We ran RPBE on Ta at the symmetric Σ11 (113)[1-10] tilt GB in face-centered cubic Cu (1.18 solute atoms per nm²) (remark: the same calculation in r2SCAN missed its lab check) and found that its segregation energy from its most stable site in bulk Cu (negative if bound) (most stable site) is -0.21 eV.